Simulation summary

crystal, space group, method, electronic permittivity by r2SCAN
BaBi2O4, C2/m, r2SCAN, 4.69
Mg4Te3S, R3m, r2SCAN, 4.76